formula  space group  system  theory  remark  result  measured
Sr2MgPt3  R-3m  -  PBE  -  theoretical density 10.24 g/cm^3; energy above the lowest-energy combination of other phases 33 meV/atom; cohesive energy Ec 4.35 eV atom⁻¹; DOS at the Fermi level 0.33 per eV per atom  -
NbLiN2  I4_1/amd, tetragonal  -  r2SCAN  -  computed band gap 0.0 eV  -
Co4CaCsP4  P4/mmm, tetragonal  -  r2SCAN  -  theoretical density 5.02 g/cm^3; energy above the lowest-energy combination of other phases 22 meV/atom; cohesive energy Ec 4.21 eV atom⁻¹; DOS at the Fermi level 0.45 per eV per atom  -
Na3KTeO5  C2/m, monoclinic  -  r2SCAN+rVV10  -  theoretical density 3.57 g/cm^3; energy above the lowest-energy combination of other phases 33 meV/atom; cohesive energy Ec 3.80 eV atom⁻¹  -
cobalt(II) oxide  P4_2/mnm, tetragonal  -  r2SCAN+U+rVV10  -  maximum local moment m_max 2.44 μ_B; saturation magnetisation μ_0M_s 0.00 T; energy gain of the FM state over the most stable alternative spin configuration -55 meV per magnetic atom  CoO (rock salt, Fm-3m): ordered moment 3.8 μB (for Co)
ZnCu3Li2  R-3m, rhombohedral  -  r2SCAN  -  atomic volume 14 Å3/atom  -
AlLiRb2F6  Fm-3m, cubic  -  HSE06  -  net magnetic moment μ 0.0 μB per atom  -
Mn4NaO8  P4_1, tetragonal  -  r2SCAN+U  the magnetic order is undecided  net magnetic moment μ 1.0 μB per atom  -
FeCsGeO4  P321, trigonal  -  r2SCAN+U  -  net magnetic moment μ 0.0 μB per atom  -
(H3O)I·H2O  P1  -  optB86b-vdW  -  E_form -0.8 eV atom⁻¹  -
MnSrSi2O6  C2/c, monoclinic  double counting: following, kelvin: 600  PBEsol+DMFT at 600 K, paramagnetic  -  computed energy gap of the paramagnetic state from dynamical mean-field theory 4.9 eV; largest long-lived local moment of the paramagnet along a single axis from dynamical mean-field theory 4.9 μ_B; largest unscreened (instantaneous) local moment along one axis within DMFT 4.87 μ_B  -
Mn2NiCl6  Pnnm, orthorhombic  -  r2SCAN+U  -  theoretical density 3.28 g/cm^3  -
Na2(OH)2·H2O  Amm2  -  HSE06  -  computed band gap 5.4 eV  -
Fe3V5O12  R3  -  r2SCAN+U  -  atomic volume 10 Å3/atom  -
Ga4Pr2Ba6O15  Cmc2_1, orthorhombic  without spin polarization  r2SCAN  -  E_form -2.8 eV atom⁻¹  -
AlTi6Mg  P-6m2, hexagonal  -  PBE  -  E_form -0.1 eV atom⁻¹  -
lithium magnesium orthosilicate  P2/c, monoclinic  -  r2SCAN  -  theoretical density 3.32 g/cm^3; energy above the lowest-energy combination of other phases 114 meV/atom; cohesive energy Ec 5.32 eV atom⁻¹  -
iron(II) molybdate  P-1, triclinic  -  r2SCAN+U  -  E_form -1.9 eV atom⁻¹  FeMoO4 (phase not stated): formation enthalpy -257 kcal/mol, or -1.86 eV/atom (298 K)
KMnTe2  I-4m2  -  r2SCAN+rVV10  -  computed band gap 0.0 eV  -
Be2Cu2Co  I4/mmm, tetragonal  -  PBEsol with the coupling to phonons  -  γ 3.12 mJ/(mol K²)  -
potassium ferrite  Ima2, orthorhombic  -  r2SCAN+U  -  theoretical density 3.29 g/cm^3; energy above the lowest-energy combination of other phases 24 meV/atom  -
CoAlSb2Se6  P21/m  -  r2SCAN+rVV10  -  E_form -0.5 eV atom⁻¹  -
AlCdLiF6  R-3, rhombohedral  -  r2SCAN+rVV10  -  bulk modulus K 21 GPa  -
Zr2Sr2TeSe5  P2_1/m, monoclinic  -  r2SCAN+D3  -  net magnetic moment μ 0.0 μB per atom  -